DFT results

Zr2N2Te [P6_3/mmc]
functional: r²SCAN
lowest optical phonon at the zone centre (negative if imaginary): 67.92 cm⁻¹

CsCl-type TiAl
functional: BEEF-vdW
volume: 16.1 Å³/atom

stannite Ag2CdSnSe4, (110)-plane biaxial strain: +4.5%, cell clamped out of plane
functional: PBEsol
energy relative to the unstrained cell: 36.62 meV/atom
mean in-plane stress, positive in tension: 4.335 GPa

Ni3C [R-3c], biaxial ε∥ = +2%, (10-10) plane
functional: HSEsol
volume: 9.4 Å³/atom